{"formula": "V_O defect in amorphous InGaZnO4 generated with a cooling rate of 270 K/ps", "case": "simulation cell of 168 atoms, sample ID 4", "xc": "HSE06 (relaxed in HSE06)", "remark": "a learned potential made the glass; not checked against measurements; the RPA puts such levels lower in energy", "E_c − E(+2/0), lowest-energy site for each charge state [eV]": -0.36}